surface reaction RhF6(ads) + B(ads) → RhF5(ads) + BF(ads) on Rh(111) bearing 23.8 preadsorbed B per nm², periodic surface cell of 1.01 square nanometres
functional: harmonic transition-state theory on optB88-vdW//rev-vdW-DF2
remark: the same calculation in rev-vdW-DF2 missed its lab check on clean surfaces' barriers; the surface itself rearranges; the layer rearranges into a lower form than its reference; an adsorbed state may be short-lived; the layer has a lower arrangement that the search missed; the barrier may be too high, as the path starts above the reactants' lowest state; only an estimate, as no saddle converged; may be too fast, as any rise to the separated fragments isn't counted; further bonds break past the saddle
log10 of the forward reaction rate per site in s⁻¹ at unit coverages and 200 °C: -6.7
log10 of the forward reaction rate per site in s⁻¹ at unit coverages and 300 °C: -3.2
log10 of the forward reaction rate per site in s⁻¹ at unit coverages and 400 °C: -0.7